First-principles data

the aqueous acid hydrolysis with H3O⁺ of the Ti–O bond of Ti(OH)3–OSi(OH)3 (cluster model of Ti silicate) (hydrolysis reaction, 3 additional explicit waters, etchant concentration 1 mol/L) was studied in ωB97M-V/C-PCM//B3LYP-D4 (remark: this method missed its lab check; the change with temperature is unreliable; the metal has fewer neighbors than in many solids, so may react far more easily than its film; the metal may hold too few waters; ωB97M-V's barriers on metals are below measured ones; forms with a further bridge, which can be much lower, were left out), where its lg(k/s⁻¹) per bond from Eyring theory at 80 °C and c(etchant) = 1 mol/L equals 6.2 and its lg(k/s⁻¹) per bond from Eyring theory at 160 °C and c(etchant) = 1 mol/L equals 5.7.

the aqueous cleavage of the Si-N bond of Si(OH)3-N(CH3)SiH3 (a cluster model of SiCN) by water (3 further explicit waters, in pure water, associative path) was studied in PBE0-D3(BJ)/SMD//B3LYP-D4 (remark: this method missed its lab check; the change with temperature is unreliable; ωB97M-V's Si-N barriers are far below those from measured etch rates), where its log₁₀(k_TST/s⁻¹) per bond (pure H₂O, 80 °C) equals -0.2 and its log₁₀(k_TST/s⁻¹) per bond (pure H₂O, 160 °C) equals 0.6.

the aqueous cleavage of the Al-Sb bond of AlCl2(H2O)-SbH2 (a cluster model of AlSb) by OH⁻ (3 further explicit waters, etchant at 1 mol/L, hydrolysis) was studied in PBE0-D3(BJ)/SMD//B3LYP-D4 (remark: this method missed its lab check; the change with temperature is unreliable; the metal has fewer neighbors than in many solids, so may react far more easily than its film; the metal may hold too few waters; ωB97M-V's barriers on metals are below measured ones), where its lg(k/s⁻¹) per bond from Eyring theory at 80 °C and c(etchant) = 1 mol/L equals 8.7.

aqueous-phase Si–H hydrolysis by H2O in the SiH(SiH3)F-H cluster model of Si (associative route in pure H₂O, 3 explicit waters in addition to the reactants) was studied in DLPNO-CCSD(T)/CBS//B3LYP-D4 plus ωB97M-V/SMD solvation (remark: this method missed its lab check; the change with temperature is unreliable), where its log₁₀(k_TST/s⁻¹) per bond (pure H₂O, 80 °C) equals -0.8 and its log₁₀(k_TST/s⁻¹) per bond (pure H₂O, 160 °C) equals 0.3.